Calculated properties

orthorhombic AuGeTe2 (#25) was studied in r²SCAN+rVV10, where its reflectance (450 nm) equals 73 %, its reflectance (550 nm) equals 74 %, its reflectance (633 nm) equals 74 % and its reflectance (650 nm) equals 73 %.
Within r2SCAN, tetragonal YMg3Cu (#107) is found to have a reflectance (450 nm) of 64 %, a reflectance (550 nm) of 57 %, a reflectance (633 nm) of 59 % and a reflectance (650 nm) of 59 %.